Calculated properties

[r²SCAN+rVV10] Pt(111)/TiO2-ended SrTiO₃(001) (remark: this method failed a lab check: a work of adhesion's change between two substrates): W_sep = 1.27 J m⁻², adhesion work (no more than twice the surface energy of the metal) = 1.27 J m⁻², θc = 113 degrees